Calculated properties

We ran HSEsol on a Cu atom occupying a Rh lattice site in L12 Rh₃Ti (8.33% Cu doping) and found that its density of states N(E) averaged over approximately EF ± 0.4 eV is 0.523 states/eV per atom.
When the (100) surface of V2O3 (space group C2/m) (9.9 Å film) is calculated with DFT-r2SCAN, the average nearest-neighbor distance ⟨dNN⟩ is 1.901 Å, the slab thickness between the outermost nuclei is 9.238 Å and the minimum interatomic distance is 1.772 Å.